Simulation summary

| Crystal | Symmetry | Case | Theory | Remark | Result | observed |
|---|---|---|---|---|---|---|
| Al4In2PSb5 | No. 8 | biaxial ε∥ = -3.6%, (001) plane | HSE06 hybrid DFT | - | theoretical band gap Eg 1.03 eV | - |
| Ag2AsCs2PRb2 | No. 6 | - | PET-OMat-S (machine-learned potential) | - | atomic volume 35.8 Å^3/atom | - |
| ordered Cd0.25Hg0.75S | No. 160 | - | SevenNet-l3i5+D3(BJ) (machine-learned potential) | - | atomic volume 25.9 Å^3/atom | - |
| CuPt | No. 221 | - | r2SCAN meta-GGA | - | ΔHf -0.13 eV atom⁻¹ | - |
| HfSnS2Se2 | P2/m | - | vdW-DF2 | - | density of states N(E) averaged over approximately EF ± 0.2 eV 0.271 states/eV per atom | - |
| Al2Ga3N4Sb | No. 8 | biaxial ε∥ = +3%, (001) plane | SG4 | - | density of states N(E) averaged over approximately EF ± 0.2 eV 0.189 states/eV per atom | - |
| Kr | No. 225 | (111) plane strained biaxially by +3%, remaining dimensions unchanged | DD-RSH-CAM | - | theoretical band gap Eg 12.63 eV | unstrained Kr (solid, Fm-3m): band gap = 11.62 eV (4.2 K, exciton absorption series limit) |
| PdF2-type F2Ni | No. 205 | - | BEEF-vdW | - | highest spin magnetic moment among all atomic sites 1.723 μB | F2Ni (tetragonal, P42/mnm): ordered moment = 2 μB (for Ni, 23 K) |
| C6H15Cl3CuN2O | No. 33 | pressurized to 0.5 GPa | CHGNet 0.3.0+D3(BJ) (machine-learned potential) | without LO-TO splitting | highest-frequency Γ mode without LO–TO splitting 3253 cm-1 | - |
| GePdPt | No. 186 | biaxial ε∥ = +2.4%, (0001) plane | DFT-LDA | - | atomic volume 15.3 Å^3/atom | - |
| KLiMnO2 | No. 12 | magnetic ordering: ferromagnetic | TASK | - | highest spin magnetic moment among all atomic sites 4.464 μB | - |
| AgI6In2Y | No. 146 | - | r2SCANh | - | theoretical minimum vertical band gap 2.658 eV | - |